{"compound": "Mo₂W₂Cr₉", "space_group": "R3m", "method": "DFT-PBEsol", "ΔH_f [eV/atom]": 0.1}
{"compound": "CoPt₂Cu", "space_group": "R3m", "method": "r2SCAN+rVV10", "net magnetization [μB per atom]": 0.6}
{"compound": "GaAl₇P₈", "space_group": "P3m1", "system": "neutral aluminum-on-phosphorus antisite (site 3 of 8), 48-atom supercell, referenced to the pure elements", "method": "r2SCAN+D3(BJ)-ATM", "defect formation energy [eV]": 4.8}
{"compound": "Ni3Si", "space_group": "Pm-3m", "system": "Cd substituting for Si, 1 in 8", "method": "DFT-HSE06", "DOS within ~0.4 eV of E_F [states/eV per atom]": 0.537}
{"compound": "FeCoNiAl", "space_group": "F-43m", "system": "neutral nickel-on-iron antisite, cell size N_atoms = 32", "method": "PBEsol+DMFT", "maximum long-time d-shell magnetic moment in the paramagnetic phase [μB]": 2.569, "largest instantaneous d-electron local moment [μB]": 2.776}
{"compound": "BaAu₂GaAl", "space_group": "P4/nmm", "system": "(100) facet, 6.9 Å slab", "method": "DFT-HSE06", "remark": "doubtful: it includes the strain energy of another functional's geometry", "γ_surf [J/m2]": 0.7}
{"compound": "In₃Ga₃Se₈", "space_group": "R-3m", "system": "neutral gallium vacancy defect (6-fold site), cell size N_atoms = 28", "method": "DFT-r2SCAN", "avg. 1NN radial relaxation around the defect (+ outward, − inward) [Å]": -0.003, "largest atomic shift in the host crystal [Å]": 0.366}
{"compound": "Pt₅Zn₄Ga", "space_group": "P4/mmm", "method": "DFT-PBEsol", "minimum optical phonon frequency ω_min at the Γ point (imaginary modes negative) [cm^-1]": 36.97}
{"compound": "Cu₂HgSiSe₄", "space_group": "Pmn2₁", "system": "calcium substituting for copper, 1-in-8 replacement", "method": "DFT-HSE06", "computed max. energy gap near E_F [eV]": 0.891, "computed energy gap between occupied and unoccupied states [eV]": 0.000}
{"compound": "IrCo", "space_group": "P-3m1", "system": "(10-10) facet, 6.9 Å slab", "method": "DFT-HSE06", "computed VBM–CBM gap [eV]": 0.0}
{"compound": "Ag₄Cu", "space_group": "P4/nmm", "system": "(100) facet, 4.3 Å slab", "method": "DFT-r2SCAN", "remark": "doubtful: the cell's symmetry or starting geometry may have kept it from a lower structure", "γ_surf [J/m2]": 1.2}
{"compound": "La₃Ni₄InGa", "space_group": "Cm", "method": "PET-OMat-S (machine-learned potential)", "modulus of rigidity (Hill average) [GPa]": 19.51, "E_VRH [GPa]": 53.82, "highest zone-center phonon frequency of the computed cell [cm^-1]": 225.3, "mixing enthalpy with respect to C2/m La₃Ni₄Ga₂ and C2/m La₃Ni₄In₂ [meV per atom]": 0.784, "Poisson's ratio from the Hill-averaged bulk and shear moduli": 0.379, "polycrystalline longitudinal sound velocity [km/s]": 3.667}